First-principles data

crystal & case & functional & remark & O 1s XPS binding energy referred to the vacuum level of the surface before adsorption and calibrated to a single measured peak [eV] & ΔBE(O 1s) vs. the substrate peak [eV] \\
\hline
amorphous InGaZnO4 with 6.9 OH per nm² & surface O atom (bonded to Ga, and to Mo of the adsorbate; level with the adsorbate-free surface's top heavy atom) beside the adsorbed product of the step O-H* + MoO2Cl2 → O-MoO2Cl* + HCl, coverage 0.86 per nm² & PBEsol ΔSCF on r²SCAN+rVV10 geometries & its lab check passed, but had no case like this; one small patch, and a learned potential made the glass; the surface is metastable, as it has a lower form; the product may have lower forms & 536.27 & 1.62 \\